Computed values

DFT (r2SCAN) predicts that C9Si (R3m) (remark: without LO-TO splitting) has a highest zone-center phonon of 1301 cm⁻¹. DFT-PBEsol gives WRu5Al4 (P4/mmm) a lowest optical phonon at the zone centre (negative if imaginary) of 73.73 cm⁻¹. DFT-PBEsol predicts that LiK2BiCl6 (R3) (keeping the LiAg2BiCl6 lattice) (remark: without LO-TO splitting) has a highest zone-center phonon of 335 cm⁻¹. DFT (r2SCAN) gives Hg4S3Se (Pmn21) a bulk modulus of 56 GPa. PET-OMat-S (machine-learned potential) predicts that Cd2SnHgS2Te2 (Cm) has a bulk modulus of 29 GPa. G0W0+BSE predicts that HfZr2TiO8 (P-42m) (+0.5% biaxial strain in the (100) plane) has a binding energy of the lowest direct exciton of 0.624 eV, an energy of the lowest bright exciton of 4.791 eV and a refractive index at 589 nm with excitons of 2.313. DFT-PBEsol predicts that CaMg2Sb2 (P-3m1) (biaxial ε∥ = +3%, (0001) plane) has an electron effective mass of 0.29 electron masses. SevenNet-l3i5 (machine-learned potential) predicts that Na2Se5 (C2/m) (keeping the Na2Te5 lattice) has a lowest optical phonon at the zone centre (negative if imaginary) of -105.7 cm⁻¹. DFT (r2SCAN) gives MgZrNi2 (P4/mmm) a formation energy of -0.26 eV per atom. DD-PBE0 predicts that Mg2SSe (P-4m2) (+2.4% uniaxial strain along [001]) has a calculated smallest direct gap of 4.299 eV. LAK gives InAlN2 (P3m1) (uniaxial [0001] strain of +1%) a volume of 13.3 Å³ per atom. rVV10 gives Y2O2BrI (P4mm) a shear modulus (Hill average) of 25.16 GPa, a Young's modulus (Hill average) of 62.22 GPa, an elastic constant C11 of 135.1 GPa, an elastic constant C12 of 33.04 GPa and an elastic constant C13 of 17.65 GPa. hybrid DFT (HSE06) predicts that MgSnGe2O6 (R3) (remark: doubtful: it includes the strain energy of another functional's geometry) has a formation energy of -1.75 eV per atom. PET-MAD-S 1.6 (machine-learned potential) predicts that In3Al2N4Sb (R3m) has a lowest optical phonon at the zone centre (negative if imaginary) of 24.45 cm⁻¹. DFT (r2SCAN) predicts that Al4N3P (P-43m) (at 4 GPa) (remark: doubtful: the gap is so narrow that the bands may be crossed or inverted) has a calculated smallest direct gap of 0.199 eV. WC gives MgIn2Se4 (I-42m) a volume of 27.6 Å³ per atom.